Calculated properties

PBEsol gives orthorhombic HfPb2 (space group Cmcm) a volume per atom of 24 Å³ per atom.
r2SCAN gives orthorhombic Zr2Ti2Ag (space group Cmmm) (1 + 1 superlattice) a volume per atom of 20 Å³ per atom.
HSE06 predicts that ZnSnAsP (space group P-4) (2 + 2 superlattice) has a ρ of 5.003 g/cc, a mean NN distance of 2.459 angstrom, an a of 5.770 angstrom, a length of lattice vector c of 11.56 angstrom, an average bond length from P to its 4 closest atoms of 2.470 angstrom and an average bond length from As to its 4 closest atoms of 2.536 angstrom.
HISS predicts that cubic Co2FeGa (space group Fm-3m) has an average DOS within approximately ±0.4 eV of the Fermi level of 0.460 states/eV per atom, a spin polarization P close to the Fermi level of -52.13 % and a largest local magnetic moment (spin contribution) of 3.234 Bohr magnetons.